Computed values

At the PBE level, FeNbAs2Cl2 (space group P-6m2) (+1% biaxial strain parallel to (0001)) shows a N(E) within ~0.2 eV of E_F of 0.578 states/eV per atom, a spin polarization around the Fermi energy of 24.67 % and a maximum local spin moment of 0.417 μ_B.
According to HSE06, Sn2ZrTiO6 (space group Fm-3m) has a theoretical band gap E_g of 2.69 eV.
At the PBEsol level, Ni3Fe2S2 (space group R-3m) shows a N(E) within ~0.2 eV of E_F of 1.084 states/eV per atom, a spin polarization around the Fermi energy of -66.88 % and a maximum local spin moment of 3.174 μ_B.
At the PBE level, NiNbMo2 (space group Fm-3m) shows a total DOS at the Fermi energy of 1.716 states/eV per atom, an arithmetic mean of the Voigt and Reuss shear moduli of 41.83 GPa, a VRH-averaged elastic modulus E of 117.7 GPa, a c11 of 229.1 GPa, a c12 of 199.4 GPa and a c44 of 81.12 GPa.
At the r2SCAN+D3(BJ) level, Li2PdO2 (space group Immm) (+3% biaxial strain in the (100) plane, other dimensions held) shows a theoretical min. direct gap of 1.983 eV.
At the PBE level, cubic CsPbF3 (space group Pm-3m) (+0.5% uniaxial strain along [111]) shows a theoretical min. direct gap of 2.873 eV.
At the LDA level, CoNi3Si2 (space group Pmc21) (shear strain of +4.5% between the [100] and [010] directions) shows a theoretical band gap E_g of 0.00 eV.
According to PBE+U, Eu9W4Pd (space group P63/mmc) has a magnetic moment of 5.03 μB per atom.
At the PBE level, FeIr2NiC2 (space group P-62m) shows a magnetic moment of 0.49 μB per atom.
According to PBE, K4OI2 (space group I4/mmm) ((100) biaxial strain, ε_∥ = +2%, ε_⊥ = 0) has a nearest-neighbor distance averaged over all atoms of 2.968 Å, a shortest I–neighbor distance in the first coordination shell of 3.765 Å and a longest I–neighbour distance in the first coordination sphere of 3.828 Å.
According to WC, rutile-type nickel(II) fluoride (remark: not the ground state) has a magnetic moment of 0.67 μB per atom.
According to PBE0@PBE, ordered In1.5Ga0.5O3 (space group R3) (shear strain of +1.12% between the [0001] and [11-20] directions) has a theoretical band gap E_g of 3.32 eV.